## BaNi2GeP in Cmcm, no spin
r2SCAN+rVV10 results
calculated band gap Eg: 0.00 eV

## tetragonal LiCuIn2Se4 in I-4
the RPA on the volume (on PBEsol's orbitals) results
equilibrium volume V0 within the random phase approximation (RPA): 24.97 A^3/atom

## orthorhombic LaTeI in Pnma, without spin polarization
r2SCAN+rVV10 results
G-modulus: 13 GPa
Young's modulus (Y): 36 GPa

## α-LiAlO2 in R-3m, element: Li
r2SCAN, harmonic results
RMS displacement of Li along one axis at 298 K (r2SCAN): 0.105 angstrom

## rhombohedral ordered Sr0.75Ca0.25O in R-3m
r2SCAN+rVV10 results
crystal density: 4.72 g/cm³
energy relative to competing phases: 21 meV per atom
cohesive energy: 5.51 eV atom⁻¹

## monoclinic Co4Fe5Ge3O16 in Pm
r2SCAN+U results
total magnetic moment per atom: 0.00 Bohr magnetons per atom

## cubic TiTc2Ga in Fm-3m
r2SCAN results
G-modulus: 65 GPa
Young's modulus (Y): 177 GPa

## tetragonal EuGd2TlN in P4/mmm
r2SCAN results
G-modulus: 55 GPa
Young's modulus (Y): 132 GPa

## monoclinic AgCd3SeI5 in Cm
HSE06 results
calculated Eg^dir: 2.36 eV
crystal density: 4.66 g/cm³
energy relative to competing phases: 16 meV per atom

## cubic thallium hexachlorostannate (Tl2SnCl6) in Fm-3m
HSE06 results
calculated band gap Eg: 3.47 eV

## trigonal BaP2N4 in P-31m
r2SCAN results
V/N: 13.2 A^3/atom

## cubic LuZrF6 in Fm-3m
r2SCAN results
V/N: 19.3 A^3/atom

## orthorhombic KCu2O4 in Fmmm
r2SCAN results
maximum local moment m_max: 0.16 μB
spontaneous magnetization: 0.11 T
Fermi-level spin polarization magnitude: 100 %
energy by which FM order is favored over the best competing order: 31 meV per magnetic atom

## tetragonal La2Mn2GeO7 in P-42_1m
r2SCAN results
calculated band gap Eg: 2.67 eV

## orthorhombic FeSbO3 in Ima2
r2SCAN results
maximum local moment m_max: 3.72 μB
spontaneous magnetization: 0.00 T
energy by which FM order is favored over the best competing order: -189 meV per magnetic atom

## Rb3K2Mn3F12 in P2
r2SCAN+U results
crystal density: 3.74 g/cm³
energy relative to competing phases: 4 meV per atom

## monoclinic Cs2C3O7 in P2_1
a learned potential, which relaxed it where DFT didn't results
MLFF-relaxed volume: 17.88 A^3/atom
MLFF formation energy at the MLFF-optimized geometry: -1.669 eV atom⁻¹
energy above hull (E_hull) from relaxation with only a machine learning interatomic potential: 53 meV per atom

## KNaS in P-43m
HSE06 results
calculated band gap Eg: 3.38 eV

## orthorhombic LiReO3 in Pnma
r2SCAN results
total magnetic moment per atom: 0.00 Bohr magnetons per atom

## tetragonal MnFe2F6 in P4_2/mnm
r2SCAN+U results
calculated band gap Eg: 2.86 eV

## hexagonal Zr3Mo2Ga3B in P6_3/mcm
r2SCAN results
crystal density: 7.76 g/cm³
cohesive energy: 5.37 eV atom⁻¹
Fermi-level density of states: 0.525 per eV per atom

## Ba2IrO4 in I4/mmm
r2SCAN results
crystal density: 8.19 g/cm³
energy relative to competing phases: 7 meV per atom
cohesive energy: 5.35 eV atom⁻¹
Fermi-level density of states: 0.38 per eV per atom

## tetragonal Mn2Ni4CuSb in I4/mmm
r2SCAN results
calculated band gap Eg: 0.00 eV

## tetragonal Gd2GaGe2 in P4/mbm
r2SCAN results
V/N: 22.1 A^3/atom